Simulation summary

Within DD-RSH-CAM, an interstitial phosphorus atom (P_i) in rutile magnesium fluoride (P42/mnm) is found to have a nearest-neighbour P–Mg distance, charge state -3 of 2.37 Å.